Ca3Fe2O6 (R-3c) by r2SCAN -> density of states within about 0.4 eV of the Fermi level 0.296 states/eV per atom, spin polarisation near the Fermi level -96.93 %, largest spin moment on one atom 3.928 μB